Simulation summary

* amorphous SiO2 with 4.1 OH groups/nm², Si atom (in C2H6NSi; bonded to H, N and C, and to O of the surface) of the adsorbed product of the step O-SiH(NMe2)2* → O-SiH(NMeCH2)* + HNMe2 (earlier: SiH(NMe2)3 binds at O-H and loses NMe2 as HNMe2), adsorbed at a surface density of 0.69 × 10¹⁴ per cm²: HSE06 ΔSCF on r2SCAN+rVV10 geometries (remark: its lab check passed, but had no case like this; one small patch, and a learned potential made the glass; the surface is metastable, as it has a lower form; the product may have lower forms) Si 2p3/2 XPS peak position on a binding-energy scale zeroed at the adsorbate-free surface's vacuum level and calibrated with one measured line 107.76 eV, Si 2p3/2 CLS relative to the substrate component -1.15 eV
* amorphous In-Ga-Zn oxide (In:Ga:Zn = 3:2:1), In atom (bonded to 5 O; 2.75 Å from the defect) at interstitial H (charge -1; as a hydroxyl; nearest metals Ga at 2.4 Å, Zn at 2.6 Å, In at 2.7 Å, Ga at 2.8 Å and In at 2.9 Å): HSE06 on r2SCAN geometries (remark: such values missed their lab check, which had only other elements; a learned potential made the glass; it may ionize in a larger cell; metals trap two of the electrons, and in HSE06 such forms are almost never as stable as charge +1) nuclear quadrupole interaction constant C_Q(¹¹⁵In) -154 MHz
* gas-phase reaction Nb(NMe2)5 + H2O → Nb(NMe2)4(OH) + HNMe2: PBE0-D3(BJ) (remark: not checked against measurements) enthalpy of reaction at 298 K -43.4 kJ mol⁻¹, reaction entropy ΔSr (298 K, 1 bar) 49 J/(mol K)
* GaAs(110) clean surface, reaction Hf(NMe2)4 → Hf(NMe2)3* + NMe2* (dissociative adsorption), slab model with a 1.35 nm² lateral cell: RPBE//r2SCAN+rVV10 (remark: not checked against measurements) adsorption energy before reaction (negative if bound) 0.86 eV, ΔE_rxn from the separated reactants to the product 0.94 eV, E(product, best site found) − E(separated reactants) 1.07 eV
* diamond cubic Si [Fd-3m], substitutional nickel (Ni_{Si}), total spin moment of 0 μB in the 0 charge state and 1 μB in the -1 charge state: HSE (remark: the spin is unsure; the carrier changes its orbital on the way; from an extrapolated curve; such barriers missed their lab check, and real ones can be far lower) classical e⁻ capture barrier (CCD curve crossing, q_initial = 0) 0.22 eV
* amorphous phase of In-Ga-Zn-O with 5:1:6 cation stoichiometry, O atom (bonded to 4 Zn; 3.30 Å from the defect) at an O vacancy (charge +2; the missing O was bonded to 2 In and 2 Zn; nearest metals In at 2.5 Å, Zn at 2.6 Å, Zn at 2.6 Å, Zn at 2.6 Å and In at 2.7 Å): r²SCAN (remark: not checked against measurements; a learned potential made the glass; without the cell's charged background, about 0.2 eV higher per unit of positive charge; with the core hole its sign may differ) ΔEB(O 1s, initial state) with respect to the pristine-film O average 0.36 eV, initial-state O 1s core-level binding energy shift relative to the same atom in the defect-free structure 0.27 eV
* CH3F adsorbed on W(110): rev-vdW-DF2 (remark: this method missed its lab check on binding energies) free energy of adsorption with harmonic vibrational contributions at 200 °C and 10 Pa 0.72 eV, free energy of adsorption with harmonic vibrational contributions at 300 °C and 10 Pa 0.93 eV, free energy of adsorption with harmonic vibrational contributions at 400 °C and 10 Pa 1.13 eV
* the reaction CH2NH* → CH2* + NH* on Si-terminated C49-TiSi2(021) (axes a < c < b): rev-vdW-DF2 C–N distance in the transition state, breaking bond 1.83 angstrom, ν‡ (magnitude of the imaginary frequency, fixed slab) 461 cm-1, net adsorbate charge at the transition state from Bader analysis -1.52 e, ZPE correction to the forward barrier -0.09 eV
* hydroxylated anatase TiO2(001) (4.7 terminal OH per nm²) with adsorbed SiHCl3, molecularly adsorbed at 0.78 per nm²: rev-vdW-DF2//r2SCAN+rVV10 (remark: not checked against measurements; distant slab atoms move, so it may depend on the cell's size; the real surface's reconstruction is left out) adsorption energy E_ads (negative = exothermic) -0.55 eV
* isolated neutral F–Sn atom pair, lowest electronic state found, relative to the separated-atom limit: scalar-relativistic LDA (remark: not checked against measurements) interatomic potential energy U(r) at r = 1.1 Å 40.75 eV, interatomic potential energy U(r) at r = 1.2 Å 21.78 eV, interatomic potential energy U(r) at r = 1.3 Å 10.00 eV, interatomic potential energy U(r) at r = 1.4 Å 2.844 eV, interatomic potential energy U(r) at r = 1.5 Å -1.418 eV, interatomic potential energy U(r) at r = 1.6 Å -3.876 eV
* α-AlF3, silicon substituting for aluminum (Si_{Al}): DD-RSH-CAM Si–F nearest-neighbour bond length for charge +1 1.66 angstrom, distance of the Si atom from the lattice site, charge +1 0.00 angstrom, Si–F nearest-neighbour bond length for charge -1 1.85 angstrom, distance of the Si atom from the lattice site, charge -1 0.04 angstrom
* Zr-alloyed SrTiO3 perovskite with 1 Zr on the Ti sublattice per 4 formula units, (111) film, -2% epitaxial strain, P1 structure: GGA-PBEsol (remark: not checked against measurements; for one orientation of the dopants) ΔE_strain relative to the unstrained structure 46.8 meV per formula unit, ⟨σ∥⟩ (tension positive) -6.3 GPa
* amorphous InGaZnO4, Ga atom (bonded to 5 O at 1.89 to 2.07 Å), defect-free, quenched sample 1: LAK on r2SCAN geometries (remark: such values missed their lab check; a learned potential made the glass) quadrupole interaction constant C_Q of the ⁷¹Ga nucleus -21.2 MHz
* Gd-doped tetragonal (P42/nmc) Hf0.5Zr0.5O2 with Gd on 6.25% of cation sites and compensating vacancies on 1.56% of O sites, -2% biaxial strain relative to the polar phase's (001) plane, lowest-energy orientation for this phase, one Hf15Zr15Gd2O63 SQS cell: r2SCAN+rVV10 (remark: this method missed its lab check) mean static relative permittivity at constant strain 38.7, total (electronic + ionic) out-of-plane dielectric constant at fixed strain, with the fourfold axis normal to the film 21.2, minimum principal value of the static relative permittivity tensor at fixed strain 21.2, middle principal static relative permittivity at fixed strain 41.7, largest principal low-frequency dielectric constant, clamped (fixed strain) 53.2
* loss of one H atom from adsorbed SiH2CH3 to the surface, forming SiHCH3* and H*, on Si-terminated MoSi2(112) in the tetragonal phase: RPBE//rev-vdW-DF2 (remark: not checked against measurements) reaction energy E_rxn, non-interacting separate adsorbates -0.14 eV
* PO2⁺ + Br + 2e⁻ channel in electron ionization of gaseous PO2Br: PBE0-D3(BJ)//ωB97X-D3(BJ) (remark: not checked against measurements) 0 K thermochemical threshold energy 13.78 eV
* TS1 for Al–N cleavage by HF in the AlN cluster model Al(OH)2(H2O)-NHAl(OH)2(H2O) in aqueous solution, 3 further explicit waters, etchant at 1 mol/L, a path on which the metal first binds the new group; at this point: Al-F forms and H transfer: ωB97M-V/SMD//B3LYP-D4 Wiberg bond index of the Al–N bond to the leaving group 0.46, IAO charge on the central Al atom 1.54 e, IAO charge q(N) of the leaving atom -1.06 e, Al-F Wiberg bond order (forming bond) 0.09
* decomposition of surface-bound CCHCHCHCHO to surface-bound CCHCHCHCO and hydrogen adatom on Rh(211): RPBE//rev-vdW-DF2 (remark: not checked against measurements) reaction energy E_rxn, non-interacting separate adsorbates -0.27 eV
* amorphous phase of In-Ga-Zn-O with 1:1:2 cation stoichiometry, O atom (bonded to 2 In and 2 Zn; 3.24 Å from the defect) at interstitial H (charge +1; as a hydroxyl; nearest metals Zn at 2.3 Å, Zn at 2.5 Å, Ga at 2.5 Å, In at 2.9 Å and Ga at 3.0 Å): r²SCAN (remark: such values missed their lab check; a learned potential made the glass; the sign means little, as η is near 1) C_Q (e²qQ/h) of ¹⁷O -1.63 MHz, quadrupolar asymmetry 0.96
* 3C-SiC [F-43m], Cr on Si's site, in its lowest form at each charge: r²SCAN (remark: not checked against measurements) isotropic elastic dipole in charge state 0 (positive for lattice expansion) 4.1 eV
* 3C-GaP, titanium interstitial defect (Ti_{i}): DD-RSH-CAM Ti–P nearest-neighbour bond length for charge +3 2.38 angstrom, Ti–Ga nearest-neighbour bond length for charge +2 2.58 angstrom, Ti–Ga nearest-neighbour bond length for charge +1 2.55 angstrom, Ti–Ga nearest-neighbour bond length for charge 0 2.50 angstrom
* gas-phase reaction [ScEt3]2 → 2 ScEt3: PBE0-D3(BJ) (remark: not checked against measurements) dissociation enthalpy (T = 298 K) 195.5 kJ mol⁻¹, reaction entropy ΔSr (298 K, 1 bar) 200 J/(mol K)
* clean Mo(110) vs. SiOCH modelled as methylated a-SiO2 with 2.8 Si-CH3/nm² and 1.4 OH/nm², initial uptake of bis(ethylcyclopentadienyl)ruthenium after the inhibitor butylphosphonic acid (100 Pa; a layer with a one-molecule gap in each cell wherever it stays, which leaves SiOCH with none), 10 Pa precursor partial pressure: transition-state theory on optB88-vdW//r2SCAN+rVV10 (no better than guessing on published processes) (remark: r2SCAN+rVV10 missed its lab check on sticking probabilities; first steps on ideal surfaces, not a film's selectivity; one patch of a glass that a learned potential made; the limits are for a further step that takes 1 s or no time; the slab may have a lower form; this approach missed its lab check on selectivity; uptake on Mo(110) may be too low; uptake on SiOCH may be too high) lower bound on the orders of magnitude by which uptake is faster on Mo(110) than on SiOCH at 150 °C -32.2, upper limit of the log10 uptake-rate ratio Mo(110)/SiOCH at 150 °C -28.5
* SiCl3CH2CHCH2* on Co/Si-terminated CoSi(100): optB88-vdW//rev-vdW-DF2 (remark: the same calculation in rev-vdW-DF2 missed its lab check on binding energies; an adsorbed state has a lower form, perhaps behind a barrier) free energy of adsorption with harmonic vibrational contributions at 200 °C and 10 Pa -0.13 eV, free energy of adsorption with harmonic vibrational contributions at 300 °C and 10 Pa 0.17 eV, free energy of adsorption with harmonic vibrational contributions at 400 °C and 10 Pa 0.47 eV